Calculated properties

r2SCAN predicts that MoReB (Fmmm) has a heat of formation of -0.31 eV/atom.
r2SCAN gives orthorhombic HfTiN(201) surface (Cmmm) a surface energy σ of 2.32 J/m².
Boltzmann equation in PET-MAD, on a structure that the potential relaxed and DFT didn't gives rhombohedral CdBeTe2 (R3m) (temperature: 300) a MLIP-BTE ⟨κ_lat⟩ at 300 K of 7.98 W m⁻¹ K⁻¹, a lattice thermal conductivity along the most conductive direction at 300 K from the Boltzmann transport equation with a machine-learned potential of 8.36 W m⁻¹ K⁻¹, a lowest directional lattice thermal conductivity at 300 K from the Boltzmann transport equation with a machine-learning interatomic potential of 7.23 W m⁻¹ K⁻¹, a κL anisotropy (max/min) at 300 K from the phonon BTE with an ML potential of 1.16, a Tr(κL)/3 of the isotope-pure crystal at 300 K from the phonon Boltzmann equation with an ML interatomic potential of 8.26 W m⁻¹ K⁻¹ and a mode-averaged relative phonon linewidth ⟨Γ/ω⟩ (MLFF + BTE, 300 K) of 1.43 %.
r²SCAN+U with the gap of HSE06, with independent particles gives orthorhombic mercury(II) metavanadate (Pbcn) an optical constant k of the film at 248 nm of 1.82 and a thin-film refractive index (n) at λ = 248 nm of 2.62.